DFT results

orthorhombic magnesium germanium nitride (No. 33), germanium–magnesium anti-site defect pair, charge: 0 by r2SCAN → total energy change on exchanging the positions of two nearby atoms 2.10 eV
Cu2ZnSnS4 (I-4), Cu and Zn on each other's sites, charge: 0 by r2SCAN → total energy change on exchanging the positions of two nearby atoms 0.24 eV
TaNi2Te2 (No. 62), nickel–tantalum anti-site defect pair, charge: 0 by r²SCAN+rVV10 → total energy change on exchanging the positions of two nearby atoms 2.83 eV
brannerite-type CuV2O6 (C2/m), Cu and V on each other's sites, charge: 0 by r2SCAN → total energy change on exchanging the positions of two nearby atoms 2.35 eV
SrTa2O6 (Pnma), Sr and Ta on each other's sites, charge: 0 by r2SCAN → total energy change on exchanging the positions of two nearby atoms 5.49 eV
Zr3Co (No. 63), cobalt–zirconium anti-site defect pair, charge: 0 by r2SCAN → total energy change on exchanging the positions of two nearby atoms 1.67 eV
Zn2SeS (P-4m2), S and Se on each other's sites, charge: 0 by r2SCAN → total energy change on exchanging the positions of two nearby atoms -0.03 eV
Ba3Sc2Cr2As2O5 (I4/mmm), Cr and Sc on each other's sites, charge: 0 by r2SCAN → total energy change on exchanging the positions of two nearby atoms 1.95 eV
YCdInS4 (Imma), In and Y on each other's sites, charge: 0 by r2SCAN → total energy change on exchanging the positions of two nearby atoms -0.19 eV
grossite monocalcium dialuminate, aluminum–calcium anti-site defect pair, charge: 0 by r2SCAN → total energy change on exchanging the positions of two nearby atoms 3.60 eV
LiVS2 (P-3m1), Li and V on each other's sites, charge: 0 by r2SCAN → total energy change on exchanging the positions of two nearby atoms 1.06 eV
Li5Tl2 (No. 166), lithium–thallium anti-site defect pair, charge: 0 by r2SCAN → total energy change on exchanging the positions of two nearby atoms 0.51 eV
C38-type manganese aluminum germanide, aluminum–germanium anti-site defect pair, charge: 0 by r2SCAN → total energy change on exchanging the positions of two nearby atoms 0.58 eV
SrMnIrO6 (P312), Ir and Mn on each other's sites, charge: 0 by r²SCAN+U → total energy change on exchanging the positions of two nearby atoms 0.43 eV
AlB2-type yttrium diboride (No. 191), boron–yttrium anti-site defect pair, charge: 0 by r2SCAN (remark: ends as another defect, in which an exchanged atom lies far from the site that it was given) → total energy change on exchanging the positions of two nearby atoms 9.96 eV
B2 PdCu, copper–palladium anti-site defect pair, charge: 0 by r2SCAN → total energy change on exchanging the positions of two nearby atoms 0.55 eV
Y6Ge3SeS2 (No. 12), germanium–yttrium anti-site defect pair, charge: 0 by r2SCAN → total energy change on exchanging the positions of two nearby atoms 7.55 eV
MgNi4O8 (No. 166), magnesium–nickel anti-site defect pair, charge: 0 by r²SCAN+U → total energy change on exchanging the positions of two nearby atoms -0.04 eV
Ni3PtSi4 (No. 11), nickel–platinum anti-site defect pair, charge: 0 by r2SCAN → total energy change on exchanging the positions of two nearby atoms 0.08 eV
LaCrSe3 (No. 62), chromium–lanthanum anti-site defect pair, charge: 0 by r2SCAN → total energy change on exchanging the positions of two nearby atoms 3.01 eV
LaNi2Si2 (No. 139), nickel–silicon anti-site defect pair, charge: 0 by r2SCAN → total energy change on exchanging the positions of two nearby atoms 1.59 eV
beta-gallium monoselenide (No. 194), gallium–selenium anti-site defect pair, charge: 0 by r²SCAN+rVV10 → total energy change on exchanging the positions of two nearby atoms 3.99 eV
Mo6Co6C (No. 227), cobalt–molybdenum anti-site defect pair, charge: 0 by r2SCAN → total energy change on exchanging the positions of two nearby atoms 1.84 eV
yttrium oxyorthogermanate (No. 15), germanium–yttrium anti-site defect pair, charge: 0 by r2SCAN → total energy change on exchanging the positions of two nearby atoms 3.34 eV
Ca4IrO6 (No. 167), calcium–iridium anti-site defect pair, charge: 0 by r2SCAN → total energy change on exchanging the positions of two nearby atoms 3.04 eV
PbSnTe2 (No. 160), lead–tin anti-site defect pair, charge: 0 by r²SCAN+rVV10 → total energy change on exchanging the positions of two nearby atoms 0.04 eV
potassium nitrite (No. 8), nitrogen–oxygen anti-site defect pair, charge: 0 by r2SCAN → total energy change on exchanging the positions of two nearby atoms 3.63 eV
eta-carbide-type Zr4Pd2O, palladium–zirconium anti-site defect pair, charge: 0 by r2SCAN → total energy change on exchanging the positions of two nearby atoms 0.93 eV
W5Si3 (I4/mcm), Si and W on each other's sites, charge: 0 by r2SCAN → total energy change on exchanging the positions of two nearby atoms 2.07 eV
Ca8Al3 (No. 2), aluminum–calcium anti-site defect pair, charge: 0 by r2SCAN → total energy change on exchanging the positions of two nearby atoms 1.50 eV
MgCdSi2P4 (No. 82), cadmium–magnesium anti-site defect pair, charge: 0 by r2SCAN → total energy change on exchanging the positions of two nearby atoms 0.03 eV
HgCdSe2 (No. 31), cadmium–mercury anti-site defect pair, charge: 0 by r²SCAN+rVV10 → total energy change on exchanging the positions of two nearby atoms 0.01 eV